Computed values

Compound	Case	Theory	Remark	Result
Si-Si oxidation in Si(SiH3)2F-SiH3 (Si cluster model) by aqueous H2O2 + HF	3 extra explicit H2O, preassociated etchant at 1 mol/L, multistep oxidation	LC-ωPBE-D3(BJ)/SMD//B3LYP-D4	this method missed its lab check	free energy of the pre-reaction complex with respect to the isolated reactants at 25 °C 21.4 kJ/mol; ΔG‡(TS1) vs. separated reactants (Si–O formation + H transfer, 25 °C) 47.3 kJ/mol; G_rel of the intermediate (adduct, 25 °C, separated reactants as reference) 48.3 kJ/mol; Gibbs free energy of TS2 (Si–O bond formation, Si–Si and O–O bond cleavage, 3 H transfers) relative to the separated reactants at 25 °C 106.2 kJ/mol; G(product complex) − G(separated reactants) at 25 °C -488.8 kJ/mol
amorphous ternary oxide containing gallium and zinc in a mole ratio of 2 to 1	O atom (bonded to 2 Ga and 1 Zn at 1.85 to 1.97 Å), no defects, quench #5	r2SCAN	such values missed their lab check; a learned potential made the glass	¹⁷O quadrupole coupling C_Q (eQV_zz/h) 5.24 MHz; ηQ 0.14
reaction Co(tmeda)Cl2* → Co(tmeda)Cl* + Cl* on Si-terminated CoSi2(111) precovered with 6.1 I per nm²	1.49 nm² cell, tmeda: tetramethylethylenediamine	harmonic transition-state theory on rev-vdW-DF2	this method missed its lab check on clean surfaces' barriers; the layer rearranges into a higher form than its reference, and a lower one may exist; the search may have missed a lower arrangement of the layer; any barrier to entering the layer is left out; no saddle, and the path may rise further; may be too fast, as any rise to the separated fragments isn't counted	log10 of the reactive sticking coefficient at 300 °C, neglecting site blocking by the layer -9.5
Al(N(CH3)2)(ads) + H(ads) → Al(ads) + HN(CH3)2(ads) on NiAl(100) (Al termination)	-	RPBE//rev-vdW-DF2	the saddle is only one stage's, and another may be higher; DFT didn't follow the whole path	activation energy relative to the separately adsorbed reactants 1.03 eV
amorphous ZrO2 on amorphous Al2O3	O atom (bonded to 4 Zr at 2.13 to 2.27 Å; 2.3 Å from the defect's centre; 4.2 Å into the amorphous ZrO2 from the interface) at an O vacancy (charge 0; 5.5 Å into the amorphous ZrO2 from the interface) in a stack	HSE06 ΔSCF	atoms' shifts narrowly missed their lab check; one small model of the interface	O 1s CLS vs. mean BE inside defect-free a-ZrO2 0.20 eV
amorphous Al2O3 with a surface fluorine density of 7.2 nm⁻²	O atom (bonded to C) of intact adsorbed CO2, coverage 0.90 × 10¹⁴ cm⁻²	r²SCAN ΔSCF on r²SCAN+rVV10 geometries	not checked against measurements; one small patch, and a learned potential made the glass; the surface is metastable, as it has a lower form; less sure, as electrons probably drifted into a level that the hole pulls down	ΔBE(O 1s) vs. O bonded to C in CO2(g) 0.93 eV; O 1s BE shift due to final-state effects, referenced to O bound to C in CO2 vapor -1.07 eV
hydroxylated m-HfO2(-111), OH_t = 2.3 nm⁻² and OH_br = 2.3 nm⁻² (t = terminal, br = bridging)	reaction W(CO)6 → W(CO)5* + CO (neutral ligand's displacement), cell cross-section 1.31 nm² parallel to the surface	transition-state theory on rev-vdW-DF2//r²SCAN+rVV10	not checked against measurements; a more strongly bound state lies off this path; the barrier may be largely the molecule's release from another site	log10[k(100 °C)/s⁻¹], starting from the adsorbed state -5.1; log10[k(200 °C)/s⁻¹], starting from the adsorbed state -1.4; log10[k(300 °C)/s⁻¹], starting from the adsorbed state 1.1; log10[k(400 °C)/s⁻¹], starting from the adsorbed state 2.8
amorphous In-Ga-Zn-O (In:Ga:Zn = 3:2:1)	Ga atom (bonded to 4 O; 3.07 Å from the defect) at an O vacancy holding one H (charge -1; as H on metal; the missing O was bonded to 2 In, 1 Ga and 1 Zn; nearest metals Ga at 2.1 Å, In at 2.1 Å, Zn at 2.5 Å, In at 2.5 Å and In at 3.6 Å)	LAK on r²SCAN geometries	such values missed their lab check; a learned potential made the glass; metals trap two of the electrons, and in HSE06 such forms are almost never as stable as charge +1; includes a lasting rearrangement of the glass	⁷¹Ga NMR quadrupolar coupling parameter C_Q -11.7 MHz
reconstructed clean C54-TiSi2(001) after adsorption of 5.1 S per nm²	reaction 1/2 S2(g) → S(surface), simulation cell with a 1.57 nm² cross-section parallel to the surface	r²SCAN+rVV10	not checked against measurements; a rebuilt layer, which a real surface needn't reach	cumulative average reaction energy up to this coverage, starting from zero -2.82 eV; average reaction energy from 3.8 per nm² to this coverage -2.68 eV
C-type yttrium sesquioxide	(Si_Y + Al_Y) complex, lowest-energy structure taken separately for each charge	r2SCAN	not checked against measurements	relaxation volume in charge state -1 with the Fermi level at the valence band maximum -8.6 Å3; charge-state -1 relaxation volume, Fermi level pinned to the conduction band edge -13.0 Å3; lowest (most negative or least positive) strain derivative of the formation energy among defect orientations, (001) biaxial tension, charge state -1, Fermi level at the valence band maximum 43 meV/%; upper bound over defect orientations of the formation energy change per unit tensile biaxial strain in the (001) plane, charge -1, Fermi level at VBM 104 meV/%; strain derivative of the defect formation energy for uniaxial stress along [110] (tensile strain positive), charge state -1, EF at the VBM, minimum over defect orientations 3 meV/%; max. dE_f/dε over orientations (uniaxial stress ∥ [110], tensile ε > 0, q = -1, EF = E_VBM) 70 meV/%
gaseous Se(NH2)(NEt2)	name: amido(diethylamido)selenium	B2GP-PLYP-D3(BJ)//ωB97X-D3(BJ)	not checked against measurements	vertical ionization potential 8.38 eV
InN (10-10) surface, otherwise clean	reaction Ga(CH3)2* → GaCH3* + CH3* (decomposition of an adsorbed fragment; the group's CH3 moves to a surface In atom that is three or more bonds from its site, and its Ga atom bonds to a surface N atom that is two bonds from its site) at two bonded surface atoms (In-H and N-Ga(CH3)2), cell cross-section 1.61 nm² parallel to the surface	RPBE//r²SCAN+rVV10	r2SCAN+rVV10 missed its lab check on barriers	activation energy barrier (Ea) 0.48 eV; reverse reaction barrier 0.63 eV
isolated Si atom on a single MoSe2 layer	-	HSE06//r²SCAN+rVV10	the same calculation in r2SCAN+rVV10 missed its lab check on barriers; functionals disagree on its spin	hopping diffusion barrier E_hop along the lowest-barrier direction 0.183 eV
clean (110) surface of tungsten	N atom (bonded to 2 C and Hf; one of 2 alike) of intact adsorbed HfCp(NMe2)3, coverage 0.88 × 10¹⁴ cm⁻²	r²SCAN ΔSCF on r²SCAN+rVV10 geometries	its lab check passed, but had no case like this; partly dissociated, with a bond stretched by over 18%	N 1s core-level binding energy relative to EF (calibrated against one experimental peak) 397.75 eV
Mg_Sc substitutional defect in the Σ11(113)[1-10] STGB of AuCu3-type Al3Sc	area per solute atom of 1.11 nm²	RPBE	not checked against measurements	lowest segregation energy, referenced to a substitutional site in bulk Al3Sc (negative values favour segregation) -0.59 eV
interstitial oxygen near the interface of an Al2O3 layer on As-terminated In0.5Ga0.5As(001)	0.0 Å into the amorphous Al2O3 from interface 1, the upper As-terminated (001) face of In0.5Ga0.5As against Al2O3, bonded to 2 Al + 1 Ga at charge 0, bonded to 2 Al at charge -2, Fermi level at the VBM of In0.5Ga0.5As, against O2 molecules	HSE06	one site in one model; the defect moves or rebonds away from this site; not checked against measurements	formation energy, charge state 0 -3.90 eV; formation energy, charge state -2 -1.92 eV